Q: What does HSE06 give for Sc substituting for Ta in TaPd [P4/nmm] (1 in 16)?
A: The density of states N(E) averaged over approximately EF ± 0.4 eV is 0.356 states/eV per atom.

Task: estimate the r²SCAN result for Ta5NbC6 [P-3m1].
Answer: density of states N(E) averaged over approximately EF ± 0.4 eV 0.289 states/eV per atom

Task: estimate the HSE06 result for a (110)-oriented surface of CaSc4Ni5 [P4/mmm] (d_slab = 9.0 Å) (remark: doubtful: it includes the strain energy of another functional's geometry).
Answer: surface energy 1.2 J m⁻²

Q: What does r2SCAN+D3(BJ) give for a freestanding sheet of HfZrSSe3 [Cm] (layer count 1)?
A: The E_form is -1.6 eV/atom.

Q: What does B3LYP give for a neutral S-on-Se antisite (next to 3 Pb and 3 Sn) in Pb2Sn2SSe3 [R-3m] (periodic cell with 32 atoms) (remark: doubtful: the cells may differ in a second way, such as a distortion that only some of them made, so their differences needn't come from the stated change)?
A: The calculated maximum gap around the Fermi energy is 0.772 eV and the calculated HOMO-LUMO energy gap ΔEHL is 0.772 eV.

Task: estimate the HSE06+D3(BJ) result for a freestanding sheet of Zr2PS2 [R-3m] (layer count 1).
Answer: calculated bandgap energy 0.0 eV

Q: What does GGA-PBEsol give for a substitutional Mn impurity at the vanadium site (12-fold site) in V3Mo3B4 [C2] (1-in-9 replacement)?
A: The lattice parameter a is 8.180 Å, the lattice parameter b is 8.200 Å, the c lattice constant is 3.080 Å, the ⟨dNN⟩ (dopant site, 12-fold coordination) is 2.528 Å and the ΔV/V (per-atom volumes) is -0.539 %.

Q: What does GGA-PBEsol give for HfZrIr2W2 [Imm2]?
A: The calculated bandgap energy is 0.0 eV.

Task: estimate the r2SCAN+D4 result for a neutral I-site vacancy (2-fold site) in AlBrI2 [Cm] (pure-element reservoirs, 36-atom supercell) (remark: doubtful: it includes the strain energy of another functional's geometry).
Answer: formation energy E_f 4.0 eV

Q: What does rVV10 give for a substitutional Mg impurity at the Ta site in 2H-tantalum disulphide [P63/mmc] (1-in-8 replacement)?
A: The density of states N(E) averaged over approximately EF ± 0.4 eV is 0.571 states/eV per atom.

Q: What does SevenNet-0 (machine-learned potential) give for a neutral Al-on-Ge antisite (site 2 of 5) in Zr4AlGe7 [C2] (48-atom cell, from the pure elements)?
A: The formation energy E_f is 0.0 eV.

Task: estimate the r2SCAN+SOC result for a neutral Ti-site vacancy (site 1 of 3) in Zr5Ti3N8 [P2/m] (pure-element reservoirs, 32-atom supercell) (remark: doubtful: it includes the strain energy of another functional's geometry).
Answer: formation energy E_f 2.7 eV